DFT results

## Cs2HF (space group R-3m), -1.2% uniaxial strain parallel to [0001]
LDA results
average volume per atom: 27.0 Å³/atom

## LaOs3Pb2 (space group P6/mmm)
PET-OMat-S (machine-learned potential) results
average volume per atom: 21.4 Å³/atom

## LaAgSTe (space group P2_1/c)
MACE-MPA-0 (machine-learned potential) results
remark: without LO-TO splitting
highest Γ-point phonon frequency: 237 cm^-1

## tetragonal PbTiO3, (001)-plane biaxial strain: +1.6%
PBEsol results
ΔE vs. the undeformed cell: 3.435 meV per atom
average in-plane normal stress (+ tensile, − compressive): 2.926 GPa

## Ni3Sn2Sb2 (space group Cm), (001)-plane biaxial strain: -0.8%
PBE results
density of states N(E) averaged over approximately EF ± 0.2 eV: 0.408 states/eV per atom

## anatase-type SnO2, (001)-plane biaxial strain: +1.2%
revPBE+D3(BJ) results
static εr: 10.3
measured: unstrained SnO2 (cassiterite, P42/mnm): static permittivity = 14 (natural mineral, dielectric-liquid separation method)

## GeBi4Te7 (space group P-3m1), (0001)-plane biaxial strain: +2%
LDA results
remark: doubtful: the gap is so narrow that the bands may be inverted
directional harmonic mean hole mass ⟨1/mh*⟩⁻¹: 0.077 mₑ

## MoTe2, sheet
r2SCAN results
density of states N(E) averaged over approximately EF ± 0.2 eV: 0.214 states/eV per atom

## tetragonal K2SnBr6, (001)-plane biaxial strain: -2.4%
PBE0@PBE results
computed bandgap: 3.38 eV

## Li2NiCo3O8 (space group R3m), under 6 GPa pressure
PBE results
a: 5.613 Å
c lattice constant: 13.83 Å
theoretical density: 4.983 g/cm^3
⟨dNN⟩: 1.859 Å
minimum distance from Li to its nearest neighbors: 1.877 Å
distance from Li to its farthest first-shell neighbor: 1.994 Å

## HfSnO4 (space group Cm)
SevenNet-0+D3(BJ) (machine-learned potential) results
ΔHf: -2.62 eV per atom

## AlN (space group F-43m), +0.75% uniaxial strain along [111]
PBE+D4 results
ΔE vs. the undeformed cell: 0.746 meV per atom
uniaxial stress σ (positive in tension): 3.183 GPa

## C15 CaNi2
PBEsol results
ΔHf: -0.18 eV per atom

## Mg3H4O5 (space group P-3m1), +2% uniaxial strain along [1-100]
SevenNet-l3i5+D3(BJ) (machine-learned potential) results
average volume per atom: 8.4 Å³/atom

## WMoS2Se2 (space group P-6m2), -1% uniaxial strain parallel to [1-100]
PET-OMat-S+D3(BJ) (machine-learned potential) results
average volume per atom: 18.5 Å³/atom

## BaCaTi2O6 (space group P4mm)
rigid-ion Morse (force field) results
remark: doubtful: it relaxed to a cell whose proportions differ from the given one's by over 8%
bulk modulus K: 168 GPa

## MgIn2HfO6 (space group P-3m1), +1.5% uniaxial strain parallel to [11-20]
r2SCAN results
computed bandgap: 1.94 eV

## InGa2AlSb4 (space group Pmm2), -1.5% uniaxial strain along [100]
r2SCAN results
a: 4.350 Å
unit-cell edge length b: 4.422 Å
c lattice constant: 12.59 Å
theoretical density: 5.270 g/cm^3
⟨dNN⟩: 2.679 Å
minimum distance from In to its nearest neighbors: 2.795 Å

## Ag2TaSbO6 (space group R-3), +5.4% [1-100]/[0001] shear strain
HSE06@PBE results
computed minimum direct energy gap: 3.383 eV

## LaLuAl2O6 (space group R32)
PBEsol results
lowest optical phonon frequency at Γ (imaginary shown as negative): -124.4 cm^-1

## Sn5Ge2Si3 (space group R3m), under uniaxial strain of +3% in the [0001] direction, other dimensions fixed
GFN1-xTB (tight binding) results
ΔE vs. the undeformed cell: 7.719 meV per atom
uniaxial stress σ (positive in tension): 2.979 GPa

## Cd2InAl3O8 (space group Cm), (001)-plane biaxial strain: +1.5%
PBEsol results
ΔE vs. the undeformed cell: 3.552 meV per atom
average in-plane normal stress (+ tensile, − compressive): 3.488 GPa

## LT-TiPtGe, +2.4% uniaxial strain parallel to [001]
PBEsol results
average volume per atom: 17.4 Å³/atom

## CdMnS2 (space group P3m1), in the unit cell of CdMnSe2
PBE results
lowest optical phonon frequency at Γ (imaginary shown as negative): 63.40 cm^-1